| Crystal | Space group | Method | Energy of mixing ΔE$_{mix}$ (reference states: Hf$_{2}$Zr$_{2}$Se$_{7}$Te and Hf$_{2}$Pt$_{2}$Se$_{7}$Te, both in space group Pm) [meV atom⁻¹] |
|---|---|---|---|
| Hf$_{2}$ZrPtSe$_{7}$Te | Pm, no. 6 | r²SCAN+D3(BJ) | 24.75 |